## RhCu2Al3 (P4/mmm), Pb substituting for Al (next to 6 Al, 4 Cu and 4 Rh), 1 in 12
DFT (PBEsol) results
substitutional energy: 2.77 eV

## Ta2Sn (I4/mmm), Ti substituting for Ta, 1 in 18
DFT (PBEsol) results
substitutional energy: -0.55 eV